- uncovered (0001) face of ruthenium, band of the rock of CH3 bonded to Al (the lower in wavenumber of 2 such; one mode per cell) at the reacting site after the step AlMe3 → AlMe2* + Me*, 1.0 nm² cell: r2SCAN+rVV10 (remark: such values missed their lab check in r2SCAN+rVV10; the product may have lower forms) vibrational frequency in the harmonic approximation 626 cm⁻¹, harmonic frequency with H replaced by D 481 cm⁻¹
- 4H-SiC (P63mc, No. 186), substitutional arsenic on the silicon site complexed with substitutional magnesium on the silicon site, 4H polytype, charge -1, C1 symmetry, local vibrational mode: the 5th highest of 5, mostly of atoms other than the defect's Mg, in a phonon gap: r²SCAN (remark: its lab check passed, but had no case like this; the structure may be metastable in r2SCAN) vibrational frequency in the harmonic approximation 680 cm⁻¹, harmonic frequency with ²⁶Mg replacing ²⁴Mg at the defect's Mg site 678 cm⁻¹, harmonic frequency with ¹³C replacing one ¹²C atom 2.09 Å from the defect's Mg 661 cm⁻¹
- clean Si(001)-2×1, band of the antisymmetric Si-C stretch of C bonded to four Si (mixed with the rock of SiH3 bonded to C; one mode per cell) at the reacting site after the step SiH4(g) → SiH3* + H* (at the two atoms of one dimer (bare Si and bare C)), 2.4 nm² cell: r2SCAN+rVV10 (remark: the structure has an imaginary mode, so may not be a minimum; the product may have lower forms) vibrational frequency in the harmonic approximation 715 cm⁻¹, harmonic frequency with H replaced by D 659 cm⁻¹
- clean β-Si3N4(0001) slab, band of the antisymmetric N-C stretch of CH3 bonded to N (mixed with the rock of CH3 bonded to N; one mode per cell) at the reacting site after the step SiMe3(NMe2) → SiMe3* + NMe2*, 1.5 nm² cell: PBEsol (remark: such values missed their lab check in r2SCAN+rVV10; the product may have lower forms) vibrational frequency in the harmonic approximation 1184 cm⁻¹
- uncovered (110) face of molybdenum, band of the wag of NH2 bonded to two Mo (one mode per cell) at the reacting site before the step NH2* → NH* + H* (earlier: NH2 is adsorbed alone), 1.1 nm² cell: r2SCAN+rVV10 (remark: such values missed their lab check in r2SCAN+rVV10) vibrational frequency in the harmonic approximation 694 cm⁻¹, harmonic frequency with H replaced by D 534 cm⁻¹
- (NH2 + H)/AlN(10-10) at full coverage (one NH2 atop each surface Al, one H atop each surface N), band of the symmetric N-C stretch of CH3 bonded to N (3 modes per cell) at the reacting site after the step N-H* + Hf(NMe2)4 → N-Hf(NMe2)3* + HNMe2, 0.9 nm² cell: rev-vdW-DF2 (remark: the product may have lower forms) harmonic vibrational frequency (intensity-weighted average) 944 cm⁻¹
- α-cristobalite SiO2(101) with 4.9 single silanols per nm², band of the Si-O stretch of OH bonded to Si (mixed with the bend of OH bonded to Si; motion of the slab's own bonds; the lower in wavenumber of 2 such; 2 modes per cell) at the reacting site before the step O-MoCl4* + BEt3 → O-MoEtCl3* + BEt2Cl (earlier: MoCl5 binds at O-H and loses Cl as HCl), 1.6 nm² cell: rev-vdW-DF2 (remark: such values missed their lab check in r2SCAN+rVV10) harmonic vibrational frequency (intensity-weighted average) 886 cm⁻¹
- hydroxylated (0001) surface of α-Al2O3 at a bridging OH coverage of 15.3 nm⁻², band of the O-H stretch of weakly hydrogen-bonded OH bonded to two Al (one mode per cell) at the reacting site after the step O-H* + SiPh(OMe)3 → O-SiPh(OMe)2* + MeOH, 1.4 nm² cell: rev-vdW-DF2 (remark: such values missed their lab check in r2SCAN+rVV10; the product may have lower forms) vibrational frequency in the harmonic approximation 3658 cm⁻¹